Calculations on the initial uptake of tetrakis(dimethylamido)hafnium after the inhibitor butylphosphonic acid (100 Pa; a full layer wherever it stays) on Si(100)-(2×1), with one H on each dimer atom versus amorphous HfO2 with 6.7 OH per nm² (precursor at 10 Pa) with transition-state theory on optB88-vdW//r2SCAN+rVV10 (no better than guessing on published processes) (remark: r2SCAN+rVV10 missed its lab check on sticking probabilities; first steps on ideal surfaces, not a film's selectivity; one patch of a glass that a learned potential made; this approach missed its lab check on selectivity; uptake on HfO2 is rough) yield a base-10 logarithm of the ratio of uptake rates on H-passivated Si versus HfO₂ at 150 °C of -46.3, a base-10 logarithm of the ratio of uptake rates on H-passivated Si versus HfO₂ at 250 °C of -37.0 and a base-10 logarithm of the ratio of uptake rates on H-passivated Si versus HfO₂ at 350 °C of -30.7.